Simulation summary

[r2SCAN meta-GGA] CoNi [Pmma]: heat of formation = -0.02 eV/atom